r2SCAN gives the (10-10) surface of MnHfSb2 in P-3m1 (6.9 Å film) (remark: doubtful: it includes the strain energy of another functional's geometry) a specific surface energy of 0.87 J/m².
PBEsol predicts that the (110) surface of AuCuF6 in P21/c (8.6 Å film) has a specific surface energy of 0.50 J/m².